First-principles data

rev-vdW-DF2 run on the reaction CH4* → CH3* + H* on Si-terminated MnP-type RhSi(011) (axes b < a < c) precovered with 8.8 CH3 per nm², 1.58 nm² cell (remark: the layer has a lower arrangement that the search missed; the barrier may be too high, as the path starts above the reactants' lowest state; counts from the reactant's rearranged layer; the top may be too high, as its layer is in a higher form than the reactant's; the search may have missed a lower arrangement of the layer; the barrier may be too low, as DFT didn't follow the whole path) finished: breaking C-H bond distance at the TS = 1.65 angstrom, modulus of the imaginary harmonic frequency of the transition structure on a rigid slab = 486 cm⁻¹, Bader charge on the adsorbate in the transition state (net) = -0.13 e, zero-point energy correction to the forward activation energy = -0.10 eV
rev-vdW-DF2 run on reaction Ru(EtCp)2* → Ru(cyclo[C(CHCH3)CHCHCHCH])(EtCp)* + H* on Al-terminated RuAl(100) precovered with 1.9 CH3CH(CH2)CH3 per nm², surface cell area 1.61 nm² finished: breaking C-H bond distance at the TS = 1.55 angstrom, modulus of the imaginary harmonic frequency of the transition structure on a rigid slab = 1288 cm⁻¹, Bader charge on the adsorbate in the transition state (net) = -0.68 e, zero-point energy correction to the forward activation energy = -0.18 eV
rev-vdW-DF2 run on cleavage of hydrogen from surface-bound CH2CHCCH, with CH2CHCC and H both staying adsorbed, on Ni2Al3(10-11) terminated by aluminum finished: breaking C-H bond distance at the TS = 1.95 angstrom, modulus of the imaginary harmonic frequency of the transition structure on a rigid slab = 638 cm⁻¹, Bader charge on the adsorbate in the transition state (net) = -3.36 e, zero-point energy correction to the forward activation energy = -0.16 eV
rev-vdW-DF2 run on the reaction Cu(hfac)(cod)* → Cu(CF3C(O)CC(CF3)O)(cod)* + H* on Al-terminated θ-CuAl2(001) precovered with 3.8 CH3 per nm², 1.83 nm² cell, cod: 1,5-cyclooctadiene, hfac: hexafluoroacetylacetonate (remark: the surface itself rearranges; the search may have missed a lower arrangement of the layer) finished: breaking C-H bond distance at the TS = 1.77 angstrom, modulus of the imaginary harmonic frequency of the transition structure on a rigid slab = 1021 cm⁻¹, Bader charge on the adsorbate in the transition state (net) = -3.57 e, zero-point energy correction to the forward activation energy = -0.24 eV
rev-vdW-DF2 run on reaction Co(iPr-amd)2* → Co(CH3CH(CH3)NC(CH2)NCH(CH3)CH3)(iPr-amd)* + H* on Si-terminated CoSi2(111) precovered with 6.1 Co per nm², 1.49 nm² cell, iPr-amd: N,N'-diisopropylacetamidinate (remark: the program warned about an electronic state) finished: breaking C-H bond distance at the TS = 1.52 angstrom, modulus of the imaginary harmonic frequency of the transition structure on a rigid slab = 807 cm⁻¹, Bader charge on the adsorbate in the transition state (net) = -0.87 e, zero-point energy correction to the forward activation energy = -0.11 eV
rev-vdW-DF2 run on CH3C(CH3)NCH* → CH3C(CH2)NCH* + H* on the Ni/Si-terminated NiSi(010) surface (lattice parameters b < a < c) finished: breaking C-H bond distance at the TS = 1.59 angstrom, modulus of the imaginary harmonic frequency of the transition structure on a rigid slab = 883 cm⁻¹, Bader charge on the adsorbate in the transition state (net) = -1.58 e, zero-point energy correction to the forward activation energy = -0.14 eV
rev-vdW-DF2 run on HCOOH(ads) → COOH(ads) + H(ads) on Ru(0001) at a F precoverage of 11.8 nm⁻², surface cell area 1.02 nm² finished: breaking C-H bond distance at the TS = 1.42 angstrom, modulus of the imaginary harmonic frequency of the transition structure on a rigid slab = 480 cm⁻¹, Bader charge on the adsorbate in the transition state (net) = 0.10 e, zero-point energy correction to the forward activation energy = -0.14 eV
rev-vdW-DF2 run on the reaction Ta(CH3)3Cl2* → Ta(CH2)(CH3)2Cl2* + H* on Al-terminated Al3Ta(110) precovered with 5.0 C2H5 per nm², 1.4 nm² cell (remark: the layer rearranges into a higher form than its reference, and a lower one may exist; a lower path may have been missed) finished: breaking C-H bond distance at the TS = 1.63 angstrom, modulus of the imaginary harmonic frequency of the transition structure on a rigid slab = 1329 cm⁻¹, Bader charge on the adsorbate in the transition state (net) = -1.02 e, zero-point energy correction to the forward activation energy = -0.19 eV